## C, 2D sheet
PBE results
work function Φ: 4.3 eV

## MoSSe, 2D sheet, with the lattice vectors of GeSSe
r²SCAN results
remark: doubtful
work function Φ: 5.5 eV

## AuGaSeTe, 2D sheet
rSCAN results
remark: doubtful
work function Φ: 5.4 eV

## SeTeZr, 2D sheet, -1.6% in-plane uniaxial strain perpendicular to the shortest lattice vector
PBEsol results
remark: doubtful
work function Φ: 5.0 eV

## Br2La, 2D sheet, under an in-plane biaxial strain of +1%
r²SCAN+D3(BJ) results
work function Φ: 4.0 eV

## MoReS4, 2D sheet, under an in-plane biaxial strain of +1.6%
r²SCAN results
work function Φ: 4.6 eV

## MoS4Ta, 2D sheet
r²SCAN results
work function Φ: 6.1 eV

## MoReS2Se2, 2D sheet
r²SCAN results
remark: doubtful
work function Φ: 4.8 eV

## VSe2, sheet
r²SCAN results
remark: doubtful
work function Φ: 4.9 eV

## S3SeTaW, 2D sheet, εyy = +2%, other strain components zero, y in-plane and ⊥ shortest lattice vector
PBE results
remark: doubtful
work function Φ: 5.7 eV

## CeTe3, 2D sheet
PBEsol results
remark: doubtful
work function Φ: 4.6 eV

## GeSSe, 2D sheet
PBEsol results
work function Φ: 5.7 eV